DFT results

formula & space group & case & theory & result \\
\hline
tetragonal Al4Ru2Ti3Sc3 & I4/mmm, #139 & +2.25% [100]/[001] shear strain & HISS & density of states within about 0.4 eV of the Fermi level 0.454 states/eV per atom; energy relative to the unstrained cell 2.652 meV/atom; shear stress 2.352 GPa \\
tetragonal SnCaN2 & I-42d, #122 & - & AK13 & mean electron effective mass 0.45 electron masses \\
hexagonal SnCoMg2 & P6_3/mmc, #194 & - & r2SCAN & lowest optical phonon at the zone centre (negative if imaginary) 83.59 cm⁻¹ \\
cubic AlTi7N2 & Fm-3m, #225 & - & SevenNet-0 (machine-learned potential) & lowest optical phonon at the zone centre (negative if imaginary) 70.90 cm⁻¹ \\